Calculations on a (010)-oriented La2SnO surface (C2/c, No. 15) with r²SCAN yield a surface formation energy of 0.6 J/m².
Calculations on the (311) surface of alpha-Ce (Fm-3m) with r²SCAN yield a surface formation energy of 1.2 J/m².
Calculations on a (001)-oriented TaW2Mo2 surface (P4/nmm, No. 129) with r²SCAN yield a surface formation energy of 3.7 J/m².
With r²SCAN, we obtain for a (111)-oriented fluorite-type PtIn2 surface a surface formation energy of 0.9 J/m².
Calculations on the (011) surface of SrY4Si3O13 (P21/m) with r²SCAN yield a surface formation energy of 1.3 J/m².
With r²SCAN+rVV10, we obtain for a (110)-oriented RbCdCl3 surface (Pnma, No. 62) (remark: perhaps lowered by a distortion) a surface formation energy of 0.4 J/m².
Calculations on a (001)-oriented MnCo5Pt4 surface (Cmcm, No. 63) with r²SCAN yield a surface formation energy of 1.8 J/m².
Calculations on a (103)-oriented Y2SeS2 surface (Immm, No. 71) with r²SCAN+rVV10 yield a surface formation energy of 0.7 J/m².
With r²SCAN, we obtain for a (21-30)-oriented Cu6As surface (P6_3/m, No. 176) a surface formation energy of 1.1 J/m².
Calculations on a (111)-oriented NbFeSi2 surface (Pbam, No. 55) with r²SCAN yield a surface formation energy of 2.2 J/m².
Calculations on a (40-1)-oriented Th3Pd2Ge4 surface (C2/m, No. 12) with r²SCAN yield a surface formation energy of 1.2 J/m².
With r²SCAN+rVV10, we obtain for a (10-14)-oriented YThN2 surface (R-3m, No. 166) a surface formation energy of 1.4 J/m².
With r²SCAN, we obtain for a (100)-oriented GeSiB5 surface (C2, No. 5) a surface formation energy of 2.3 J/m².
With r²SCAN, we obtain for the (211) surface of Sc4MgRu6As6 (Im-3m) a surface formation energy of 1.4 J/m².
Calculations on a (10-14)-oriented CsRb3Lu4O8 surface (R-3m, No. 166) with r²SCAN yield a surface formation energy of 1.2 J/m².
With r²SCAN, we obtain for a (110)-oriented BeAl2SnN4 surface (Pmn2_1, No. 31) a surface formation energy of 2.0 J/m².
Calculations on a (0001)-oriented GaRh3O6 surface (R3, No. 146) with r²SCAN yield a surface formation energy of 1.3 J/m².
Calculations on a (100)-oriented CdBeS2 surface (Pna2_1, No. 33) with r²SCAN yield a surface formation energy of 0.5 J/m².
With r²SCAN, we obtain for a (010)-oriented RaPbS2 surface (P2_1/c, No. 14) a surface formation energy of 0.2 J/m².
Calculations on a (100)-oriented TeSe2 surface (C2, No. 5) with r²SCAN yield a surface formation energy of 0.1 J/m².
With r²SCAN, we obtain for a (20-21)-oriented Li2NbF6 surface (P-31m, No. 162) a surface formation energy of 0.4 J/m².
With r²SCAN, we obtain for a (11-20)-oriented AcWN3 surface (R3c, No. 161) a surface formation energy of 1.3 J/m².
With r²SCAN, we obtain for a (411)-oriented β-Hf surface (remark: perhaps lowered by a distortion) a surface formation energy of 1.7 J/m².
Calculations on a (10-14)-oriented Mg2Ni3Cu surface (R-3m, No. 166) (without spin polarization) with r²SCAN yield a surface formation energy of 1.8 J/m².